formula, space group, functional, calculated absorption edge offset above Eg [eV], photon energy at which the direct absorption coefficient reaches 10 μm⁻¹ [eV], optical absorption coefficient for vertical transitions at a wavelength of 589 nm [per μm], theoretical maximum power conversion efficiency of a 0.5 μm thick solar cell from direct absorption [%]
TlCu2TcCl8, P-1, r2SCAN+rVV10 shifted to the HSE06 gap, 0.01, 1.05, 2.9, 29.7